First-principles data

Calculations on Sb4Se2S (#166) with r2SCAN+D4 yield a cell volume per atom of 28.1 Å³ per atom.